When undoped ZnTe (F-43m) is measured, the band gap is 2.26 eV (298 K).
Q: What does DD-RSH-CAM give for the S<sub>Te</sub> defect in cubic zinc telluride (F-43m, No. 216) (with 6.25% sulfur)?
A: The computed width of the largest electronic gap close to E<sub>F</sub> is 2.396 eV and the computed gap between the highest occupied and lowest unoccupied levels is 2.396 eV.

Q: What does HSE06 give for N substituting for S (site 2 of 2) in Cd8S2Se5Te (Cm) (1 in 4)?
A: The computed width of the largest electronic gap close to E<sub>F</sub> is 1.143 eV and the computed gap between the highest occupied and lowest unoccupied levels is 0.000 eV.

Task: estimate the TM result for Au2AlGaGe2Se8 (C2) (remark: doubtful).
Answer: m<sub>h</sub>* (harmonic average over directions) 1.297 m_e

Task: estimate the r2SCAN+rVV10 result for monoclinic CuMnBiSe<sub>3</sub> (P2<sub>1</sub>/m, No. 11) (remark: not the ground state).
Answer: largest on-site spin moment 4.446 Bohr magnetons

Task: estimate the PBEsol result for the C<sub>Se</sub> defect (site 1 of 2) in rhombohedral Pd<sub>3</sub>CuSe<sub>6</sub> (R3, No. 146) (1 out of 24).
Answer: D(E) averaged from about 0.4 eV below to about 0.4 eV above E<sub>F</sub> 0.477 states/eV per atom

Task: estimate the r²SCAN result for the V<sub>O</sub> (q = 0) defect (4-fold site) in YbCrO<sub>3</sub> orthochromite (40-site supercell, all Δμ = 0 relative to the elemental phases) (remark: doubtful: it includes the strain energy of another functional's geometry).
Answer: energy of formation 6.14 eV

Q: What does LDA give for IrRhNi2Al4 (P4/mmm) (remark: doubtful: it includes the strain energy of another functional's geometry)?
A: The E<sub>form</sub> is -0.84 eV per atom.

Task: estimate the sX-LDA result for a sheet of In4S3Se3 (Pm) (1 layer).
Answer: computed direct band gap 1.037 eV

Q: What does rVV10 give for orthorhombic NbMoS<sub>2</sub>Se<sub>2</sub> (Imm2, No. 44)?
A: The E<sub>form</sub> is -0.87 eV per atom.

Q: What does SevenNet-0+D3(BJ) (machine-learned potential) give for orthorhombic Nb<sub>2</sub>SbO<sub>7</sub>F (Cmmm, No. 65)?
A: The average volume per atom is 12.4 A^3/atom.

Task: estimate the WC result for the (110) surface of tetragonal V<sub>8</sub>Al (I4/mmm, No. 139) (6.3 Å thick film).
Answer: D(E) averaged from about 0.2 eV below to about 0.2 eV above E<sub>F</sub> 1.894 states/eV per atom

Q: What does HSE06 give for orthorhombic ordered W<sub>0.5</sub>Mo<sub>0.5</sub> (Amm2, No. 38)?
A: The computed electronic band gap is 0.00 eV.